Calculated properties

With a mean-field microkinetic model on optB88-vdW//rev-vdW-DF2 (worse than guessing on published processes), we obtain for Ru thermal ALD on Ru(0001) with Ru(CH2CHCHCH2)(CO)3 as the precursor and HCHO as the co-reactant (doses: 10 Pa for 2 s then 100 Pa for 10 s, with 5 s purges) (remark: this model missed its lab check; the precursor already loosens a ligand as it lands; the model has no sink for the precursor's carbon, so any that stays limits growth; no growth of Ru, with solid C favoured; that may be false, as this functional puts deposition too far uphill) a net Ru gain per ALD cycle at a substrate temperature of 300 °C of 0.045 atoms/nm² and a net Ru gain per ALD cycle at a substrate temperature of 400 °C of 0.11 atoms/nm².